With HSE06-D3(BJ)//r²SCAN+rVV10, we obtain for the etch step (*O)2Si(OH)2 + HCl(g) → (*O)SiCl(OH)2 + *OH (HCl breaking the Si-O back bond) on amorphous SiO2 with 4.1 OH per nm² (at a site where one Si atom starts bonded to O at 1.60, O at 1.63, O at 1.64, O at 1.64 Å, 1.45 nm² cell) (remark: r2SCAN+rVV10 missed its lab check on barriers; one patch of a glass that a learned potential made; one site of one small amorphous model; the surface is metastable, as it has a lower form) an activation energy from the adsorbed state of 1.47 eV, a saddle-point energy relative to the separated reactants of 1.11 eV, a reverse reaction barrier of 1.11 eV and a highest overall barrier between any state and a later state on the energy profile of 1.47 eV.
Calculations on HCHO adsorbed on Al-terminated Al3Ta(110) with rev-vdW-DF2 (remark: this method missed its lab check) yield a surface binding energy of the adsorbate, Eb (negative if bound) of -1.63 eV and a formation energy taking CH₄(g), H₂O(g) and H₂(g) as reference states of 0.71 eV.
Calculations on the point defect Cr_Hf in monoclinic HfO₂ (charge +1, spin 1/2, about C1 symmetry, nucleus: Cr with 6 O at 1.64 to 2.22 Å, part of the defect and with the most spin) with r²SCAN on HSE06 geometries (remark: transition-metal guests' couplings missed their lab check; the orbital term is left out, and may be large; in a test radical the isotropic part was over 25% off the all-electron value) yield an anisotropic hyperfine constant b of ⁵³Cr (A∥ = a + 2b) of 25.1 MHz.
Calculations on a free-standing (010) film of 6 cation layers cut from monoclinic (P21/c) ZrO2 (with 2 HF taken up on each face per 27 Å² cell) with HSE06 on r²SCAN+rVV10 geometries (remark: this method missed its lab check; sensitive to the arrangement of H; the k-mesh can miss a band edge) yield an ionization energy from the bulk VBM averaged over both surfaces of 8.38 eV.
With r2SCAN, we obtain for Si₃N₄ (space group P6₃/m) (β-Si₃N₄ structure, uniaxial compression along [101̄0], all other stress components relaxed) a minimum phonon frequency over q-points commensurate with a small supercell at a compressive strain of 12% (excluding acoustic modes at Γ, imaginary given as negative) of 4.07 THz.
Calculations on nitrogen interstitial in an platinum(111)/amorphous HfO₂/platinum(111) stack (at interface 1, 0.9 Å away from the last atomic plane of the electrode, 9.9×10¹³ cm⁻²) with LAK (remark: one site in one model; run without spin; only its sign was checked against measurements) yield a ΔSBH for electrons (positive = increase in effective work function) of -0.01 eV.
Calculations on an O atom (neighbours Ga at 1.92 Å (which has 4 O), Ga at 1.97 Å (4 O), In at 2.26 Å (4 O); 2.54 Å from the defect) at an O vacancy (charge +1; the missing O was bonded to 3 In and 1 Ga; nearest metals In at 1.9 Å, In at 2.1 Å, Ga at 2.4 Å, In at 2.6 Å and In at 3.8 Å) in amorphous ternary oxide containing indium and gallium in a mole ratio of 1 to 1 with r2SCAN (remark: a learned potential made the glass; this form is never the stable one in HSE06) yield an integrated s spin density within the atom's PAW sphere of 0.006 electrons and a p-orbital spin population in the atom's PAW sphere of 0.053 electrons.
Calculations on an In atom (neighbours O at 2.05, 2.06, 2.11, 2.18 and 2.49 Å; nearest metal Ga at 3.01 Å; 4.38 Å from the defect) at an O vacancy (charge +1; the missing O was bonded to 2 In and 1 Ga; nearest metals In at 2.0 Å, In at 2.2 Å, Ga at 2.8 Å, Zn at 3.8 Å and Zn at 4.0 Å) in reduced-density amorphous InGaZnO₄ (ρ = 5.53 g cm⁻³) with LAK on r²SCAN geometries (remark: not checked against measurements; a learned potential made the glass; the isotropic part lacks core polarization; this form is never the stable one in HSE06) yield an a_iso(¹¹⁵In) of 72.4 MHz, a ¹¹⁵In hyperfine interaction along the principal axis of weakest coupling of 70.6 MHz, a principal value of A(¹¹⁵In) with the second-largest magnitude of 71.9 MHz and a principal value of A(¹¹⁵In) with the largest magnitude of 74.8 MHz.
Calculations on LuRu (space group Pm3̄m) (relaxed using the r2SCAN functional) with PBEsol + Boltzmann transport with a constant mean free path (remark: not checked against measurements) yield an orbital MR (B ⊥ I, Bλ = 100 T nm, three-axis average) of 0.62 %, an orbital MR (B ⊥ I, Bλ = 1000 T nm, three-axis average) of 20 %, a three-axis-averaged longitudinal orbital magnetoresistance at Bλ = 100 T·nm of 0.32 % and a three-axis-averaged longitudinal orbital magnetoresistance at Bλ = 1000 T·nm of 8.8 %.
Calculations on the reaction CH3CH2CH3* → CH3CHCH3* + H* on Si-terminated tetragonal WSi2(112) with RPBE//rev-vdW-DF2 yield a transition-state level on the energy profile, with the gas-phase reactant as zero of 1.79 eV.
Calculations on an O atom (neighbours In at 2.11 Å (which has 5 O), In at 2.18 Å (5 O), In at 2.28 Å (5 O), In at 2.46 Å (6 O)) in amorphous ternary oxide containing indium and zinc in a mole ratio of 1 to 1 (pristine structure from quench run 3, 1 eV line broadening, absolute energy scale set by the measured peak of ZnO) with LAK with a full core hole on r²SCAN geometries (remark: such values missed their lab check; a learned potential made the glass) yield an onset energy of the oxygen K-edge NEXAFS spectrum at the 0.25 Mb level of 531.51 eV, a normalized first moment of the O K-edge XAS spectrum over 528–548 eV of 537.65 eV, a 1st peak energy in O K-XANES (of 2 peaks) of 533.4 eV and an O K-edge XAS peak position (peak 2 of 2) of 544.9 eV.
Calculations on Sc/Ta co-substituted Pca2₁ Hf₀.₅Zr₀.₅O₂ (Sc on 12.5% of cation sites, Ta on 12.5% of cation sites) (stress-free, single Hf₁₂Zr₁₂Sc₄Ta₄O₆₄ special quasirandom structure, collective polarization reversal through the Pbcm intermediate with oxygen crossing the cation planes) with r²SCAN+rVV10 (remark: this method missed its lab check; real films switch at far lower fields) yield an Ec (intrinsic, max. path slope, forward) of 17.0 MV/cm and an intrinsic coercive field from the maximum slope of the switching path, backward of 16.2 MV/cm.
Calculations on the gas-phase reaction P(CH3)3 → P(CH3)2 + CH3 with a collision-limit estimate on r²SCAN-D4//PBE0-D3(BJ) with Lindemann falloff (remark: not checked against measurements) yield a log10(k_max / s⁻¹) at 300 °C in 100 Pa N₂, with k_max an upper bound on the rate constant of -6.6.
Calculations on a single gas-phase pair of neutral Ag and Sb atoms (lowest electronic state found, interaction energy divided by the bare nuclear Coulomb repulsion) with scalar-relativistic r²SCAN (remark: not checked against measurements) yield a screening function at an interatomic distance of 2.4 Å of -0.000110.
Calculations on the aqueous cleavage of the Sn-O bond of Sn(CH3)(OH)2-OSn(OH)2CH3 (a cluster model of a tin-oxo resist) by HF2⁻ (3 extra explicit H2O, [etchant] = 1 M, incoming ligand coordinates to the metal first) with r²SCAN-D4/SMD//B3LYP-D4 (remark: this method missed its lab check; includes the metal's uptake of water; the metal may hold too few waters; forms with a further bridge, which can be much lower, were left out) yield a Gibbs free energy of the fourth transition state (Sn-O bond cleavage) relative to the separated reactants at 25 °C of -27.3 kJ mol⁻¹ and a Gibbs free energy change from the separated reactants to the product complex at 25 °C of -50.5 kJ mol⁻¹.
Calculations on the gas-phase ligand exchange Ir(acac)(cod) + SiH2Cl2 → Ir(cod)Cl + SiH2ClOC(CH3)(CHC(CH3)(O)) (acac: acetylacetonate, cod: 1,5-cyclooctadiene) with ωB97M-V//ωB97X-D3(BJ) (remark: not checked against measurements) yield an enthalpy of reaction at 298 K of 83.2 kJ mol⁻¹, a reaction free energy ΔG at 100 °C and 1 bar of 70.8 kJ mol⁻¹, a reaction free energy ΔG at 200 °C and 1 bar of 67.5 kJ mol⁻¹, a reaction free energy ΔG at 300 °C and 1 bar of 64.2 kJ mol⁻¹ and a reaction free energy ΔG at 400 °C and 1 bar of 60.8 kJ mol⁻¹.
Calculations on the point defect Znᵢ in ZnO (charge +2, atom: Zn with 6 O at 2.03 to 2.33 Å and 6 Zn at 2.42 to 2.68 Å, part of the defect) with r²SCAN ΔSCF (remark: such values missed their lab check, which had only other elements) yield a Zn 2p core-level shift relative to the perfect crystal of 2.14 eV, an initial-state component of the zinc 2p XPS chemical shift, referenced to the defect-free host of 2.28 eV and a screening contribution to the Zn 2p binding-energy shift with respect to the pristine crystal of -0.14 eV.
Calculations on bis(ethylcyclopentadienyl)ruthenium adsorbed on a full inhibitor layer of 1,3-dimethylimidazol-2-ylidene (bound by IMe → C5H7N2* + ½ H2; 3.4 per nm²), less one molecule per cell, on bare Cu(111) (1.48 nm² cell) with transition-state theory on rev-vdW-DF2//r²SCAN+rVV10 (remark: not checked against measurements; with estimated vibrations) yield an Ea(molecular desorption, 250 °C) in the Arrhenius rate law of 0.62 eV, a base-10 logarithm of the rate constant for desorption of the intact molecule in s⁻¹ at 150 °C of 10.8 and a base-10 logarithm of the rate constant for desorption of the intact molecule in s⁻¹ at 250 °C of 12.3.
With scalar-relativistic Hartree-Fock, we obtain for a single gas-phase pair of neutral Fe and Xe atoms (b = 0 trajectory on the lowest electronic state found, as a function of relative translational energy) (remark: not checked against measurements) a minimum internuclear distance at a collision energy of 1000 eV of 0.624 Å and a minimum internuclear distance at a collision energy of 3000 eV of 0.4481 Å.
Calculations on the point defect V_Y in Al₂Y (space group Fd3̄m) with RPBE + dilute-defect thermodynamics (remark: the same calculation in r2SCAN missed its lab check on diffusion in compounds) yield an E_f^eff (300 °C, stoichiometric) of 1.59 eV, an effective formation energy at 300 °C with 0.2 at.% excess Al of 0.52 eV and an effective formation energy at 300 °C with 0.2 at.% excess Y of 2.75 eV.
With LDA on r²SCAN+rVV10 geometries, we obtain for a polar o-phase (Pca21) Hf₀.₅Zr₀.₅O₂ (110) film with 4 layers of metal ions and vacuum on both sides (c-axis polarization, alternating hafnium and zirconium planes, uncovered surfaces) (remark: not checked against measurements) an E_surf (mean of both faces) of 1.71 J/m^2, an energy difference E − Em (m: bulk monoclinic P21/c phase) of 1025.3 meV per cation, a bulk energy of the parent phase with respect to monoclinic P21/c bulk of 43.9 meV per cation and a magnitude of the vacuum potential step across the slab of 0.00 eV.
With HSE06 (partly with r²SCAN force constants) + T-matrix and Boltzmann transport, we obtain for a vanadium-for-aluminum substitution in α-Al₂O₃ (space group R3̄c) (q = -1, S = 3/2, n_def = 1×10²⁰ cm⁻³, without phonon–carrier scattering, orientational average) (remark: the same calculation in r2SCAN missed its lab check on dopants that give free carriers; the defect's scattering is probably a little low; leaves out scattering by the defect's spin or reorientation) a phonon thermal conductivity at room temperature with defect-induced force-constant changes but no mass difference of 34.7 W/(m K).
Calculations on a Si vacancy near the interface of pseudomorphic Si0.75Ge0.25 on Si(001) (4.8 Å into the Si0.75Ge0.25 from interface 1, at a site bonded to 4 Si) with TASK (remark: one site in one model; a nearby site is lower; a lower state of another sort isn't counted; includes a wider rearrangement of the stack; the same calculation in HSE06 missed its lab check) yield an energy of the 0/-1 transition level relative to the valence-band edge of Si₀.₇₅Ge₀.₂₅ of 0.38 eV and an energy of the -1/-2 transition level relative to the valence-band edge of Si₀.₇₅Ge₀.₂₅ of 0.44 eV.
Calculations on an O atom (bonded to 2 In and 1 Ga; 3.65 Å from the defect) at interstitial H (charge -1; as a hydroxyl; nearest metals Ga at 2.2 Å, Zn at 2.2 Å, Ga at 2.5 Å, Zn at 2.6 Å and In at 3.1 Å) in amorphous multicomponent oxide with In, Ga and Zn cations in a mole ratio of 4:2:3 with r2SCAN (remark: such values missed their lab check; a learned potential made the glass; metals trap two of the electrons, and in HSE06 such forms are almost never as stable as charge +1; includes a lasting rearrangement of the glass) yield a C_Q (e²qQ/h) of ¹⁷O of 3.57 MHz and an electric-field-gradient (EFG) asymmetry η of 0.55.